ordered In0.75Ga0.25Se (P3m1, no. 156), P_Se center (site 1 of 4), 1 out of 16 by PET-OMat-S+D3(BJ) (machine-learned potential) -> substitution energy E_sub 1.6 eV